According to rev-vdW-DF2 on r2SCAN+rVV10 geometries, the reaction Si-O + CH3OH → Si-OCH3 + H-O of one molecule with one Si-O bond in amorphous Si2N2O (at the bond with the lowest transition state found) (remark: barely checked against measurements; a learned potential made the glass; probably about 0.2 eV too low, to judge by coupled cluster on molecules; the attacked bond doesn't fully break) has an activation energy relative to the molecule's lowest-energy state next to the bond of 0.56 eV.
According to rev-vdW-DF2//r2SCAN+rVV10, the reaction H2S(g) → SH* + H* (dissociative adsorption; SH goes to the Ga atom and H to the As atom) at the two atoms of one dimer (bare Ga and bare As) on clean GaAs(001)-c(4×4)α (the dimer is the middle one of its block, 1.28 nm² cell) (remark: r2SCAN+rVV10 missed its lab check on barriers) has a barrier height referenced to the adsorbed state of 0.73 eV, a transition state energy with respect to the isolated reactants of 0.18 eV and a ΔE‡_rev of 0.76 eV.
According to rev-vdW-DF2//r2SCAN+rVV10, the etch step (*Ge)2GeI2 + I(g) → (*Ge)GeI3 + *Ge• (I• breaking the Ge-Ge back bond; once the site has reacted with 1 HI) on Ge(111) with one H on each top Ge atom (A = 1.25 nm² per surface cell) (remark: r2SCAN+rVV10 missed its lab check on barriers; its electronic state is in doubt; semilocal DFT tends to lower or remove radicals' barriers) has an E(TS) − E(adsorbed state) of 0.18 eV and an activation barrier in the reverse direction of 0.42 eV.
At the r2SCAN+rVV10 level, the reaction SiCl4(g) → SiCl3* + Cl* (dissociative adsorption) at the two atoms of one dimer (bare Si and bare Si) on otherwise H-covered 3C-SiC(001)-2×1 (1.52 nm² cell) (remark: this method missed its lab check on barriers) shows a barrier height referenced to the adsorbed state of 0.17 eV, a transition state energy with respect to the isolated reactants of -0.25 eV, a ΔE‡_rev of 2.62 eV and an overall kinetic barrier (largest cumulative energy climb between any state and a later one) of 0.17 eV.
According to r2SCAN+rVV10, the etch step (*Ge)2(*SiCl)GeCl → the surface without it + GeCl2(g) (GeCl2 leaving, with its neighbour's Cl; once the site has reacted with 1 Cl2) on clean Si₀.₅Ge₀.₅(100)-p(2×2) with buckled dimers (1.22 nm² slab model) (remark: this method missed its lab check on barriers; for the first to leave a perfect terrace; one random arrangement of the alloy; the products lie above the transition state; the saddle covers only part of the step; the saddle may be that of another motion) has an E_act of 2.78 eV and an overall barrier height (greatest energy of any state above any preceding one, desorption steps included) of 4.72 eV.
According to HSE06-D3(BJ)//r2SCAN+rVV10 with a CCSD(T) cluster correction, the reaction H(g) + NH2* → NH* + H2(g) (abstraction by a radical) at a surface C atom on otherwise hydrogen-terminated diamond(111) (adjacent C-H group, surface supercell of 0.88 nm²) (remark: r2SCAN+rVV10 missed its lab check on barriers) has a barrier height referenced to the adsorbed state of 0.60 eV, a transition state energy with respect to the isolated reactants of 0.61 eV, an activation energy of the reverse reaction starting from the adsorbed products of 0.82 eV and an overall kinetic barrier for reaction and desorption (largest cumulative climb between any state and a later one) of 0.61 eV.
According to RPBE//r2SCAN+rVV10, the reaction Zn(CH3)2(g) → ZnCH3* + CH3* (dissociative adsorption; ZnCH3 goes to the As atom and CH3 to the In atom) at two bonded surface atoms (bare In and bare As) on clean InAs (110) (lateral cell area of 1.57 nm²) (remark: r2SCAN+rVV10 missed its lab check on barriers) has a barrier height referenced to the adsorbed state of 0.14 eV, a transition state energy with respect to the isolated reactants of 0.48 eV, a ΔE‡_rev of 0.62 eV and an overall kinetic barrier (largest cumulative energy climb between any state and a later one) of 0.48 eV.
At the RPBE//r2SCAN+rVV10 level, the reaction N2H4(g) → N2H3* + H* (dissociative adsorption; N2H3 goes to the In atom and H to the N atom) at two bonded surface atoms (bare In and bare N) on clean InN(11-20) (1.40 nm² cell) (remark: r2SCAN+rVV10 missed its lab check on barriers; a higher saddle may lie on the way) shows a barrier height referenced to the adsorbed state of 0.86 eV, a transition state energy with respect to the isolated reactants of -0.20 eV and an Ea,rev (from an intermediate) of 0.57 eV.
At the RPBE//r2SCAN+rVV10 level, the reaction O-H* + In(NMe2)3 → O-In(NMe2)2* + HNMe2 (first ligand exchange) on amorphous InGaZnO₄ surface with 6.9 OH groups per square nanometer (lateral cell size 1.16 nm²) (remark: r2SCAN+rVV10 missed its lab check on barriers; a barrierless path may exist; a higher saddle may lie on the way; a lower path may exist; one patch of a glass that a learned potential made) shows an E_act (adsorbed reactants → TS) of 0.48 eV, an ETS relative to the separated reactants of 0.40 eV and an Ea,rev (from adsorbed products) of 0.03 eV.
At the rev-vdW-DF2//r2SCAN+rVV10 level, the reaction O-H* + MoO2Cl2 → O-MoO2Cl* + HCl (first ligand exchange) on hydroxylated m-HfO₂(1̄11) with 2.3 terminal OH, 2.3 bridging OH and 2.3 H₂O per nm² (lateral cell size 1.31 nm²) (remark: r2SCAN+rVV10 missed its lab check on barriers; other bonds change too; the saddle covers only part of the step) shows an E_act (adsorbed reactants → TS) of 0.65 eV, an ETS relative to the separated reactants of -1.21 eV, an Ea,rev from an intermediate of 0.73 eV and an overall kinetic barrier (largest E_later − E_earlier over all pairs of states, counting desorption) of 0.83 eV.
At the PBE0-D3(BJ) on r2SCAN+rVV10 geometries level, the reaction Si-O + HF → Si-F + H-O of one molecule with one Si-O bond in Y₂Si₂O₇ glass (at the bond giving the lowest saddle point located) (remark: barely checked against measurements; a learned potential made the glass; probably about 0.2 eV too low, to judge by coupled cluster on molecules; the search is unsure in glasses with a metal; the molecule may have easier ways to react; the attacked bond doesn't fully break; includes the molecule's move from another atom, where it may react more easily) shows an activation energy relative to the molecule's lowest-energy state next to the bond of 0.22 eV.
At the ωB97M-V//r2SCAN+rVV10 with a CCSD(T) cluster correction level, the ligand transfer F* + SnCl4 → Cl* + SnFCl3, which hands Cl to a top Si atom (originally bonded to 3 O and 1 F) on a-SiO₂ surface, F surface density 4.1 nm⁻² (A = 1.45 nm² per surface cell) (remark: r2SCAN+rVV10 missed its lab check on barriers; one patch of a glass that a learned potential made; the surface is metastable, as it has a lower form) shows an E(TS) − E(adsorbed state) of 1.80 eV, a TS energy relative to separated reactants of 1.20 eV, an Ea,rev (from the adsorbed products) of 0.56 eV and an overall barrier height with desorption, max(Ej − Ei) for state j after state i of 1.80 eV.